DFT results

| Formula | Symmetry | System | Theory | Substitution energy [eV] |
|---|---|---|---|---|
| Al3Ga4CuLa2 | C222 | In at the Al position (InAl) (5-fold site), 1 in every 9 substituted | HSE06 | 0.40 |
| Ga4ZnGeN6 | Cm | Sn at the Ga position (SnGa) (site 1 of 2), 1 in every 12 substituted | PET-OMat-S (machine-learned potential) | 1.96 |